{"compound": "SrSbSe2F", "space_group": "P4/nmm", "method": "r2SCAN+rVV10", "E_exfol [meV/Å^2]": 29.1, "layer exfoliation energy (ΔE_exf) [meV atom⁻¹]": 49, "ionisation energy of the monolayer [eV]": 4.91, "monolayer electron affinity [eV]": 4.80}
{"compound": "Ni3CoSe8", "space_group": "C2/m", "method": "r2SCAN+rVV10", "E_exfol [meV/Å^2]": 32.7, "layer exfoliation energy (ΔE_exf) [meV atom⁻¹]": 118, "exfoliation energy E_exf with the layer frozen at its bulk geometry [meV/Å^2]": 40.1, "N(E_F) of the monolayer [per eV per atom]": 0.20, "single-layer work function Φ [eV]": 5.48}
{"compound": "CaPaBr6", "space_group": "C2/m", "method": "r2SCAN+rVV10", "E_exfol [meV/Å^2]": 11.6, "layer exfoliation energy (ΔE_exf) [meV atom⁻¹]": 69, "ionisation energy of the monolayer [eV]": 5.45}
{"compound": "Bi2InSe4", "space_group": "R-3m", "method": "r2SCAN+rVV10", "E_exfol [meV/Å^2]": 20.2, "layer exfoliation energy (ΔE_exf) [meV atom⁻¹]": 43, "N(E_F) of the monolayer [per eV per atom]": 0.99, "single-layer work function Φ [eV]": 4.91, "vertical distance between the top and bottom atoms of a layer [Å]": 10.36}